Calculated properties

Si: silicon with 2 Cu and 1 Si added, structure 59c850 / PBEsol / energy relative to the starting structure -1.41 eV